Crystal, Symmetry, System, Theory, Result
TiSiC2, P63mc, -, DFT-PBE, effective mass of electrons 0.36 mₑ
Ga3Al3N3As2P, P31m, "-3.6% biaxial strain in the (0001) plane, other dimensions held", DFT-PBEsol, computed band gap 0.00 eV